r2SCAN predicts that Mg$_2$GaSn (P4/mmm) has an average Bader charge of Mg of 1.50 e, an average Bader charge of Ga of -1.20 e and an average Bader charge of Sn of -1.79 e.

r2SCAN predicts that Mn2CoB2 (P4/mbm) has an average Bader charge of Mn of 0.80 e, an average Bader charge of Co of -0.01 e and an average Bader charge of B of -0.79 e.

r²SCAN+rVV10 predicts that NpSe$_3$ (P2$_1$/m) has a Np-site μ$_{spin}$ magnitude (incl. SOC) of 2.91 μ_B.

r²SCAN+U gives Rb$_2$NaCu$_2$F$_7$ (I4/mmm) a formation energy from the elements of -2.43 eV per atom.

r2SCAN gives Y4Pd3Ag (Pmm2) a principal component of the electric field gradient at the silver site of -7.70 ×10²¹ V/m² and a silver electric field gradient (EFG) asymmetry parameter of 0.58.

r²SCAN shifted to the HSE06 gap predicts that Cs$_2$RbCd$_2$F$_7$ (I4/mmm) has a long-wavelength index of refraction of 1.52, an optical dielectric constant of 2.32, a refractive index at 589 nm of 1.53, a zero-frequency electronic birefringence Δn(0) of 0.002, an optical anisotropy Δn (589 nm) of 0.002 and an Abbe number of 75.

r2SCAN gives Ti$_4$AlAsN$_2$ (P$\bar{6}$m2) a modulus of rigidity (G) of 114 GPa, a Young's modulus of elasticity of 280 GPa, a Poisson's coefficient ν of 0.23, a D$_{calc}$ of 5.13 g/cm³, a B of 171 GPa and a universal anisotropy factor A$_U$ of 0.20.

r2SCAN predicts that Mg$_5$Pd$_2$ZnIn$_2$ (P4/mbm) has a mean Mg Bader volume of 7.5 Å³, a mean Pd Bader volume of 31.6 Å³, a mean Zn Bader volume of 34.8 Å³ and a mean In Bader volume of 29.9 Å³.

r2SCAN predicts that Zr$_6$TiZn$_5$ (Cmmm) has an average Bader charge of Zr of 0.96 e, an average Bader charge of Ti of 0.19 e and an average Bader charge of Zn of -1.19 e.

r2SCAN predicts that Ba2Ni3Si5 (Ibam) has a cell volume per atom of 19.9 Å^3/atom.

r2SCAN predicts that Pd5Cu2Au4 (C2/m) has a cell volume per atom of 15.3 Å^3/atom.

r2SCAN gives Pd$_2$PtSi (Fmmm) a D$_{calc}$ of 12.5 g/cm³.

r2SCAN gives Ta4NbGe3 (I4/mcm) an electronic density of states N(E$_F$) with SO coupling of 0.37 per eV per atom.

r2SCAN predicts that SrNi$_5$Ge$_2$ (Immm) (remark: metallic, and in good metals electrons carry most of the heat) has a bulk-to-shear modulus ratio of 2.09, a longitudinal speed of sound of 5.10 km/s, a transverse sound velocity of 2.76 km/s, an average sound velocity of 3.08 km/s, a Debye temperature of 375 K and an amorphous limit of the lattice thermal conductivity of 0.99 W/m-K.

r2SCAN predicts that MgPdIn (I4mm) has an ε$_2$ at 3 eV excluding the intraband (Drude) term of 13 and an ε$_2$ at 5 eV excluding the intraband (Drude) term of 5.3.

r2SCAN predicts that Cs$_3$Sm(PO$_4$)$_2$ (P$\bar{3}$m1) has a cell volume per atom of 18.2 Å^3/atom.

r²SCAN+U predicts that Fe13O15 (P-1) has an electron density-of-states effective mass of 20 m_e, a CB effective density of states at 300 K of 2.2e+21 cm⁻³, an energy of the next same-spin conduction band above the lowest conduction band of 0.00 eV, a hole density-of-states effective mass of 24 m_e, an effective density of states in the valence band at 300 K of 3e+21 cm⁻³ and a separation of the two highest valence bands in the VBM spin channel of 0.00 eV.

r²SCAN+rVV10 gives Sb4O2S3 (P-1) an effective electron mass at 26° to the b* axis of 0.34 m_e, a m$_e$* (4° from a*) of 1.1 m_e and an electron effective mass along a direction 5° from [011] of 2.1 m_e.

r2SCAN predicts that Ce$_2$FeO$_2$S$_2$ (C2/m) has a cell volume per atom of 18.0 Å^3/atom.

r²SCAN+U predicts that FeCr$_2$IrO$_8$ (Cmmm) has a μ_0M_s of 0.17 T and a spin polarisation P(E$_F$) of -13 %.

r²SCAN+U predicts that MnInMoF6 (P-31c) has a Mn 3d orbital occupancy per atom of 5.1, a band center ε_3d − E$_{VBM}$ of occupied Mn states of -2.40 eV, an In 5s orbital occupancy per atom of 1.9, a band center ε_5s − E$_{VBM}$ of occupied In states of -1.35 eV, an In 5p orbital occupancy per atom of 0.3 and a band center ε_5p − E$_{VBM}$ of occupied In states of -4.96 eV.

r2SCAN predicts that Pu2Zr2O7 (Fd-3m) has an effective density of states in the valence band at 300 K of 4.8e+20 cm⁻³, a separation of the two highest valence bands in the VBM spin channel of 0.00 eV and a magnitude of the VBM offset between spin channels of 2.99 eV.

r2SCAN predicts that BaIr$_2$GaGe (P4/nmm) has a worst-axis resistivity scaling figure of merit ρ$_0$ × λ of 23.8 ×10⁻¹⁶ Ω m².

r2SCAN predicts that Ti4CoGa3 (P4/mmm) has a modulus of rigidity (G) of 66.1 GPa, a Young's modulus of elasticity of 170 GPa, a Poisson's coefficient ν of 0.28, a D$_{calc}$ of 6.39 g/cm³, a B of 130 GPa and a universal anisotropy factor A$_U$ of 0.60.